{"compound": "4H-SiC", "space_group": "P63mc", "system": "F on C's site next to a vacancy of Si, 4H polytype, charge +2, spin 3/2, on the hexagonal site of Si and the quasi-cubic site of C, about Cs symmetry, nucleus: Si with 4 C at 1.84 to 1.89 Å, 1.84 Å from the atom with the most spin, mean of 4 alike", "method": "r2SCAN on HSE06 geometries", "remark": "a state with opposed spins is lower; not HSE06's ground state; the isotropic part lacks core polarization", "isotropic ²⁹Si hyperfine parameter A_iso [MHz]": 11.1, "A_dip(²⁹Si) (A∥ = A_iso + 2A_dip) [MHz]": 0.20}
{"compound": "c-Si", "system": "In(Si)-V(Si) associate, charge -1, spin 1, about D3d symmetry, nucleus: Si with 4 Si at 2.36 to 2.38 Å, 3.94 Å from the atom with the most spin, mean of 6 alike", "method": "DD-PBE0 on HSE06 geometries", "remark": "the isotropic part lacks core polarization", "isotropic ²⁹Si hyperfine parameter A_iso [MHz]": -4.94, "A_dip(²⁹Si) (A∥ = A_iso + 2A_dip) [MHz]": -0.88}
{"compound": "β-Si3N4", "system": "C(Si), charge -3, spin 1/2, about C1 symmetry, nucleus: Si with 4 N at 1.72 to 1.74 Å, 2.51 Å from the atom with the most spin", "method": "DD-PBE0 on HSE06 geometries", "remark": "this charge is never the stable one; the isotropic part lacks core polarization", "isotropic ²⁹Si hyperfine parameter A_iso [MHz]": -10.6, "A_dip(²⁹Si) (A∥ = A_iso + 2A_dip) [MHz]": -0.99}
{"compound": "α-quartz SiO2", "space_group": "#154", "system": "P(Si), charge 0, spin 1/2, about C2 symmetry, nucleus: Si with 4 O at 1.60 to 1.63 Å, 3.06 Å from the atom with the most spin, mean of 2 alike", "method": "DD-PBE0 on HSE06 geometries", "remark": "this charge is never the stable one; the isotropic part lacks core polarization", "isotropic ²⁹Si hyperfine parameter A_iso [MHz]": 0.85, "A_dip(²⁹Si) (A∥ = A_iso + 2A_dip) [MHz]": 0.24}
{"compound": "orthorhombic Si2N2O", "space_group": "#36", "system": "Fe(Si), charge 0, spin 2, about C1 symmetry, nucleus: Si with 1 O at 1.62 Å and 3 N at 1.71 to 1.73 Å, 2.98 Å from the atom with the most spin", "method": "r2SCAN on HSE06 geometries", "remark": "the isotropic part lacks core polarization", "isotropic ²⁹Si hyperfine parameter A_iso [MHz]": -5.14, "A_dip(²⁹Si) (A∥ = A_iso + 2A_dip) [MHz]": -0.75}
{"compound": "zinc-blende SiGe", "space_group": "#216", "system": "P(Si)-H(i) associate, an ordered alloy, charge +1, spin 1/2, about C3v symmetry, nucleus: Si with 4 Ge at 2.36 to 2.40 Å, 2.36 Å from the atom with the most spin, mean of 3 alike", "method": "PBEsol on HSE06 geometries", "remark": "this charge is never the stable one; the isotropic part lacks core polarization", "isotropic ²⁹Si hyperfine parameter A_iso [MHz]": 5.51, "A_dip(²⁹Si) (A∥ = A_iso + 2A_dip) [MHz]": -1.47}